{"formula": "MoReS2Te2", "sg": "Imm2", "xc": "MACE-MPA-0 (machine-learned potential)", "cell volume per atom [Å³/atom]": 22.2}
{"formula": "cadmium arsenide CdAs2", "sg": "I4_122", "xc": "DFT (r2SCAN)", "cell volume per atom [Å³/atom]": 25.4}